Crystal	Case	Method	Remark	Co-adsorption energy of both molecules before reaction (negative if bound) [eV]
α-cristobalite SiO2(101) slab terminated by 4.9 single Si–OH groups per nm² of surface	etch step (*O)2SiF2 + HCl(g) + NH3(g) → (*O)SiClF2 + *OH + NH3(g) (HCl breaking the Si-O back bond, with NH3 as the proton's relay; once the site has reacted with 1 HF), in-plane cell area of 1.63 nm²	rev-vdW-DF2//r2SCAN+rVV10	not checked against measurements; a proton is already shared or passed in the adsorbed state	-1.84